We ran TASK on r2SCAN+rVV10 geometries on 2H-MoS₂ (space group P63/mmc) doped with 2.3×10²¹ cm⁻³ vanadium occupying 12.5% of the molybdenum sites (bulk layered material, ordered neutral dopants, lattice constants fixed at pristine r2SCAN+rVV10 values, SOC neglected) (remark: not checked against measurements) and found that its mean energy of the V d level in the conduction band (above the valence band edge) is 1.74 eV, its bottom of the V d level in the conduction band (above the valence band edge) is 1.04 eV, its top of the V d level in the conduction band (above the valence band edge) is 2.39 eV, its filling of the V d level in the conduction band is 0.0 % and its share on V of the V d level in the conduction band is 40 %.